First-principles data

When triclinic Al₉O₁₄NF₂ in P1̄, #2 is calculated with HSE06, the theoretical band-gap energy is 4.59 eV.
We ran r2SCAN on a (101)-oriented surface of monoclinic Al₂GaZn₄Au₃Li₁₀As₁₀ in C2, #5 and found that its specific surface energy is 0.54 J/m².
We ran r2SCAN on a (001)-oriented surface of monoclinic Y₂Ba₂O₅ in C2/m, #12 and found that its specific surface energy is 0.67 J/m².
We ran r2SCAN+rVV10 on tetragonal TlPS₄ in I4̄, #82 and found that its net magnetization is 0.00 μB/atom.